ωB97M-V//r2SCAN+rVV10 run on α-cristobalite SiO2(101), θ(F) = 4.9 nm⁻², etch step (*O)SiF3 + CH3F(g) → *OCH3 + SiF4(g) (CH3F breaking the last Si-O back bond; once the site has reacted with 2 HF), in-plane supercell area: 1.63 nm2 (remark: not checked against measurements) finished: binding energy of the reactant on the surface before reaction (negative if bound) = -0.43 eV, ΔEr from isolated reactants to desorbed products = -0.24 eV, E(adsorbed products) − E(separated reactants) = -0.43 eV, product desorption energy = 0.20 eV
r2SCAN+rVV10 run on Si(100)(2×1)-H, one H atop each dimer atom, etch step (*Si)2(*SiH)SiF + HF(g) → (*Si)2SiF2 + *SiH2 (HF breaking the Si-Si dimer bond), in-plane supercell area: 1.18 nm2 (remark: not checked against measurements) finished: binding energy of the reactant on the surface before reaction (negative if bound) = -0.39 eV, reaction energy referenced to the separated reactants = -1.59 eV